{"formula": "SiH2Cl on Si-terminated TaSi2(10-12) with 6.5 I atoms per nm² preadsorbed", "case": "supercell area of 1.53 nm²", "xc": "RPBE//rev-vdW-DF2", "remark": "the same calculation in rev-vdW-DF2 missed its lab check on clean surfaces; an adsorbed state may be short-lived; the search may have missed a lower arrangement of the layer", "formation energy (against SiH4(g), HCl(g) and H2(g)) [eV]": 1.11, "change in adsorption energy from the clean surface (positive if weaker) [eV]": 2.10}
{"formula": "monoclinic HfO2", "sg": "P2_1/c, #14", "case": "yttrium-tantalum pair (Y_{Hf}–Ta_{Hf}), charge -1, spin 1/2, about C1 symmetry, nucleus: Hf with 7 O at 2.01 to 2.28 Å, 3.4 Å from the atom with the most spin", "xc": "PBEsol on HSE06 geometries", "remark": "hardly checked against measurements for such a metal; the isotropic part lacks core polarization", "isotropic ¹⁷⁷Hf hyperfine coupling a [MHz]": 3.00, "axial ¹⁷⁷Hf hyperfine coupling b (A∥ = a + 2b) [MHz]": 0.69}
{"formula": "amorphous In-Ga oxide (In:Ga = 1:2)", "case": "O atom (bonded to 1 In and 3 Ga at 1.95 to 2.24 Å), defect-free, quenched sample 6", "xc": "HSE06 on r2SCAN geometries", "remark": "such values missed their lab check; a learned potential made the glass", "quadrupole coupling C_Q of ¹⁷O [MHz]": -2.48}
{"formula": "amorphous mixed oxide of indium, gallium and zinc in the atomic proportions 3:2:1", "case": "13 O atoms (those within 4 Å of the defect) at an O vacancy holding one H (charge +1; as H on metal; the missing O was bonded to 2 In, 1 Ga and 1 Zn; nearest metals Ga at 1.9 Å, Zn at 2.1 Å, In at 2.3 Å, In at 2.7 Å and In at 3.2 Å)", "xc": "DFT (r2SCAN)", "remark": "not checked against measurements; a learned potential made the glass; without the cell's charged background, about 0.2 eV higher per unit of positive charge", "mean initial-state O 1s binding-energy shift (relative to the same atoms without the defect) [eV]": 0.13}
{"formula": "ruthenium (Ru)", "sg": "P6₃/mmc", "case": "defect pair of aluminum and off-center chlorine, each replacing one ruthenium atom,, separated by 3.57 Å, their lattice sites by 3.79 Å, 2 host atoms adjacent to both, 3 Ru around Cl, 96-site supercell", "xc": "PBEsol on rescaled r2SCAN geometries", "remark": "the same calculation in r2SCAN missed its lab check on indium's pairs in Cu and Ag; may include binding to the vacancy beside Cl; the interaction reaches far, so further shells and periodic images may matter", "binding energy (positive if they attract) [eV]": -0.051}
{"formula": "gallium vacancy near the heterointerface of pseudomorphic Al0.25Ga0.75N grown on GaN(0001)", "case": "depth 3.6 Å in GaN, interface 1 = Ga-polar (0001) GaN meeting Al0.25Ga0.75N, 4 N nearest neighbours", "xc": "TASK", "remark": "one site in one model; one charge is only metastable; the defect moves or rebonds away from this site; a broken-symmetry spin state; the same calculation in HSE06 missed its lab check", "transition level above valence band of GaN (+2/+1) [eV]": -0.34}
{"formula": "amorphous mixed oxide of indium, gallium and zinc in the atomic proportions 1:2:1", "case": "O atom (neighbours Ga at 1.81 Å (which has 4 O), Zn at 1.87 Å (3 O), In at 2.08 Å (5 O); 2.71 Å from the defect) at an O vacancy (charge 0; the missing O was bonded to 1 In, 1 Ga and 1 Zn; nearest metals Ga at 1.7 Å, In at 1.8 Å, Zn at 1.9 Å, Ga at 3.7 Å and In at 4.0 Å)", "xc": "LAK with a full core hole on r2SCAN geometries", "remark": "such values missed their lab check; a learned potential made the glass", "shift of the onset of the O K-edge absorption (relative to the same atom without the defect) [eV]": 0.04, "shift of the centroid of the O K-edge absorption (relative to the same atom without the defect) [eV]": 0.01}
{"formula": "CoSi2", "sg": "Fm-3m", "case": "H trapped at a vacancy of Co, H next to 2 Si", "xc": "DFT (r2SCAN)", "vibrational energy ħω of H in the fixed host (lowest of three modes) [meV]": 56, "vibrational energy ħω of H in the fixed host (middle of three modes) [meV]": 117, "vibrational energy ħω of H in the fixed host (highest of three modes) [meV]": 147}
{"formula": "(110)-oriented silicon passivated with one hydrogen atom on each topmost atom", "case": "ordered monolayer of the alkyne C14H26 (Si-H* + R-C≡CH → Si-CH=CHR*, R = dodecyl), 3.19 × 10¹⁴ molecules/cm², 2 per cell", "xc": "rev-vdW-DF2", "remark": "this kind of calculation missed its lab check; such tilts were far too large", "mean tilt of the tails from the surface normal [degrees]": 56.5}
{"formula": "CCHCH2CHCCHCH2CO* + O* → CCHCH2CHCCHCHCO* + OH* on Pt(111)", "xc": "rev-vdW-DF2", "remark": "this method missed its lab check", "activation barrier from the separately adsorbed reactants [eV]": 1.23}
{"formula": "hydroxylated wurtzite ZnO(0001) (5.6 bridging OH/nm²)", "case": "surface O atom (bonded to H and Zn, and to Si of the adsorbate; donating an H bond to O; 0.6 Å above the adsorbate-free surface's top heavy atom) beside intact adsorbed SiHCl3, adsorbed at an areal density of 0.92/nm²", "xc": "r2SCAN+rVV10", "remark": "the slab has an unscreened polarization field; at best metastable, as a reacted form is lower; a bond of the surface opens", "bond length O-H [Å]": 1.01, "bond length O-Zn [Å]": 2.05, "bond length O-Si (to the adsorbate) [Å]": 1.71, "hydrogen-bond length from H to its acceptor (donated to O) [Å]": 1.59}
{"formula": "monoclinic (P21/c) ZrO2 with N on 3.12% of the anion sites and Cl on 3.12% of the anion sites", "case": "stress-free, Zr32O60N2Cl2 cell", "xc": "r2SCAN+rVV10", "remark": "not checked against measurements", "mean optical permittivity": 5.05}
{"formula": "perovskite BaZrO3 supercell of 8 formula units with 1 Ba removed and 2 H added interstitially", "case": "lowest-energy configuration found, zero stress, Pmm2, pseudocubic axes a ≤ b ≤ c, single domain at 0 K, clamped strain", "xc": "DFT (LDA)", "remark": "the same calculation in r2SCAN+rVV10 missed its lab check; a very soft mode makes the permittivity uncertain along one axis", "mean static permittivity": 38.3, "static permittivity along a": 42.4, "static permittivity along b": 33.6, "static permittivity along c": 38.9}
{"formula": "Li at the Σ9 (114)[1-10] symmetric tilt grain boundary in bcc Mo", "case": "one solute atom per 0.84 nm²", "xc": "RPBE", "remark": "only its sign in r2SCAN was checked against measurements", "Rice-Wang change in the work of separation per solute atom (negative if embrittling) (solute at its most stable site on either fracture surface) [eV]": -1.33}
{"formula": "NbP", "sg": "I4_1md, #109", "case": "suspended (112)-oriented film, 1.75 nm in thickness,, thickness: 16 atomic layers, surfaces: nonequivalent, top termination: Nb, temperature: 300 K, current direction: [1-10]", "xc": "RPBE on rescaled r2SCAN geometries", "remark": "not checked against measurements; functionals differ widely on its moments", "ballistic conductance per width [G₀/nm]": 3.42, "ballistic conductance per cross-sectional area [×10¹⁵ S/m²]": 0.151, "ratio to the bulk's ballistic conductance per area": 2.20, "ratio to the bulk's conductivity (at the same constant relaxation time)": 1.05}
{"formula": "α-Al2O3", "sg": "R-3c, #167", "case": "iron interstitial (Fe_{i}), in the q = +2 charge state", "xc": "r2SCAN + T-matrix", "remark": "not checked against measurements; the defect's scattering is probably a little low; a charged defect's resonance can depend on the cell's size", "lowest resonant phonon-scattering frequency (sharp or broad, from the scattering phase shifts) [THz]": 7.3}
{"formula": "gas-phase dissociative ionization e⁻ + CoCl2(OMe2) → CoCl2 + Me2O⁺ + 2 e⁻", "xc": "CCSD(T)//ωB97X-D3(BJ)", "remark": "not checked against measurements", "thermochemical threshold energy at 0 K [eV]": 10.91}
{"formula": "MoSi2", "sg": "I4/mmm", "case": "cleavage through a sheet of Co on Mo sites in the (001) plane, C11b structure, 2.44 Co per nm² or 1 per 4 primitive cells of the plane, neutral cell, cut between atomic planes 1.33 Å apart, with Si outermost on both sides", "xc": "r2SCAN+rVV10 on r2SCAN geometries", "remark": "not checked against measurements", "change in the rigid work of separation per Co atom (from the pure crystal's) [eV]": -1.34, "peak traction (in rigid separation, estimated at r2SCAN's peak opening) [GPa]": 34.3, "relative change in the peak traction (from the pure crystal's, estimated at r2SCAN's peak opening) [%]": -5.6}
{"formula": "anatase TiO2(001) hydroxylated to 4.7 terminal OH groups/nm²", "case": "C atom (in C2H6Ga; bonded to 3 H and Ga; one of 2 alike) of the adsorbed product of the step O-H* + GaMe3 → O-GaMe2* + CH4, adsorbed at an areal density of 0.78/nm²", "xc": "PBEsol ΔSCF on r2SCAN+rVV10 geometries", "remark": "not checked against measurements; the real surface's full reconstruction is left out; the product may have lower forms", "core-level C 1s binding-energy shift (relative to C bonded to 3 H and Ga in gaseous GaMe3) [eV]": -0.96}
{"formula": "α-quartz SiO2", "sg": "P3221", "case": "Al on Si's site next to S on O's site, charge +1, C1 symmetry", "xc": "HSE06 at r2SCAN's lattice", "remark": "the structure may be metastable in r2SCAN", "mean distance from Al to 2 O neighbours (for the defect's Al) [Å]": 1.682}
{"formula": "Rh", "sg": "Fm-3m, #225", "case": "suspended (110)-oriented film, 1.21 nm in thickness,, slab of 9 atomic layers, ordered F adlayer (9.8 atoms/nm²) on the top surface, 300 K, transport along [1-10]", "xc": "PBEsol on rescaled r2SCAN geometries", "remark": "not checked against measurements; functionals differ widely on its moments", "ballistic conductance per width (Fermi level shifted by -0.2 eV) [G₀/nm]": 23.5, "ballistic conductance per width (Fermi level shifted by -0.1 eV) [G₀/nm]": 23.8, "ballistic conductance per width (Fermi level shifted by +0.1 eV) [G₀/nm]": 22.8, "ballistic conductance per width (Fermi level shifted by +0.2 eV) [G₀/nm]": 25.6}
{"formula": "amorphous InGaZnO4 (cooled at 3 K/ps)", "case": "O atom (bonded to 2 Ga and 1 Zn; 2.92 Å from the defect) at an O vacancy (charge 0; the missing O was bonded to 1 In, 1 Ga and 1 Zn; nearest metals Ga at 1.6 Å, Zn at 1.6 Å, In at 1.9 Å, Ga at 3.5 Å and Ga at 3.6 Å)", "xc": "HSE06 on r2SCAN geometries", "remark": "such values missed their lab check; a learned potential made the glass", "quadrupole coupling C_Q of ¹⁷O [MHz]": 5.32}
{"formula": "monoclinic (P21/c) HfO2 with Mg on 6.25% of the cation sites and compensating vacancies on 3.12% of the O sites", "case": "clamped to the polar phase's (111) plane at -2% biaxial strain, in its own lowest orientation, one quasi-random Hf30Mg2O62 cell", "xc": "HSE06 on r2SCAN+rVV10 geometries", "remark": "not checked against measurements; the monoclinic phase is strongly distorted", "computed band gap (counting any defect levels) [eV]": 5.63}
{"formula": "an O vacancy with 2 N in place of 2 O beside it near the interface of orthorhombic Hf0.5Zr0.5O2(100) on amorphous SiO2", "case": "0.7 Å into the orthorhombic Hf0.5Zr0.5O2 from interface 1", "xc": "TASK", "remark": "one site in one model; a metastable level in HSE06; includes a wider rearrangement of the stack; the same calculation in HSE06 missed its lab check", "transition level above valence band of orthorhombic Hf0.5Zr0.5O2 (+1/0) [eV]": 1.87}